Calculations on Fe3Ni4Hg (space group Pmmm) (+1.6% biaxial strain in the (001) plane) with PBE yield an average DOS within approximately ±0.2 eV of the Fermi level of 0.806 states/eV per atom, a spin polarization ratio near the Fermi energy of -56.36 %, a highest spin moment of any atom of 2.809 μB, an E(ε) − E(0) of 2.939 meV per atom and an average in-plane stress (σxx + σyy)/2 (tensile > 0) of 2.434 GPa.
Calculations on ZrHf4C2N3 (space group Imm2) (+1% biaxial strain parallel to (001), zero out-of-plane strain) with TPSS yield an average DOS within approximately ±0.2 eV of the Fermi level of 0.269 states/eV per atom.
With PBE, we obtain for OsK2Cl4Br2 (space group Imm2) (under 1.5 GPa pressure) an average DOS within approximately ±0.2 eV of the Fermi level of 0.546 states/eV per atom, a spin polarization ratio near the Fermi energy of -99.32 % and a highest spin moment of any atom of 1.396 μB.
Calculations on Be (space group P42/mnm) with PBEsol yield an average DOS within approximately ±0.2 eV of the Fermi level of 0.078 states/eV per atom and a total energy relative to the hexagonal close-packed (A3) phase of 53.75 meV per atom.
Calculations on FeMnTa2 (space group P4/mmm) with WC yield an average DOS within approximately ±0.2 eV of the Fermi level of 0.665 states/eV per atom, a spin polarization ratio near the Fermi energy of 57.85 % and a highest spin moment of any atom of 1.022 μB.
With PBE, we obtain for NbLi4O4 (space group I4/m) an average DOS within approximately ±0.2 eV of the Fermi level of 0.030 states/eV per atom.
With PBE+D3(BJ), we obtain for InBiSb2Te6 (space group Cm) (+2% uniaxial strain parallel to [010]) (remark: doubtful) an average DOS within approximately ±0.2 eV of the Fermi level of 0.064 states/eV per atom.
With PBEsol, we obtain for In4N2PAs (space group Pm) an average DOS within approximately ±0.2 eV of the Fermi level of 0.158 states/eV per atom.
Calculations on NbVGa6 (space group C2/m) with LDA yield an average DOS within approximately ±0.2 eV of the Fermi level of 0.240 states/eV per atom.
Calculations on ordered PtGe0.5Si0.5 (space group Pmn21) with PBE yield an average DOS within approximately ±0.2 eV of the Fermi level of 0.233 states/eV per atom.
With PBE, we obtain for SnInAu4 (space group C2) an average DOS within approximately ±0.2 eV of the Fermi level of 0.307 states/eV per atom.
Calculations on Ge4Si3C (space group Cm) (-3.6% isotropic strain within the (001) plane) with r²SCAN yield an average DOS within approximately ±0.2 eV of the Fermi level of 0.086 states/eV per atom and an average in-plane stress (σxx + σyy)/2 (tensile > 0) of -7.630 GPa.